Calculated properties

* magnesium gallium sulfide (MgGa₂S₄) (R3̄m): r2SCAN+rVV10 shifted to the HSE06 gap RI (long-wavelength limit) 2.31, electronic contribution to the dielectric constant 5.33, n(589 nm) 2.41, zero-frequency electronic birefringence Δn(0) 0.086, optical anisotropy Δn (589 nm) 0.094, direct optical absorption onset E_onset at 1 μm⁻¹ 3.22 eV
* Li₂BrCl (P3m1): r2SCAN shifted to the HSE06 gap RI (long-wavelength limit) 1.62, electronic contribution to the dielectric constant 2.64, n(589 nm) 1.65, zero-frequency electronic birefringence Δn(0) 0.006, optical anisotropy Δn (589 nm) 0.006, V-number 45